Formula  Symmetry  Method  Elastic shear modulus [GPa]  E-modulus [GPa]
Zr3HfMg2N6  No. 12  DFT-r2SCAN  158  383
ordered Ba0.2Ca0.8Se  No. 166  r²SCAN+rVV10  33  81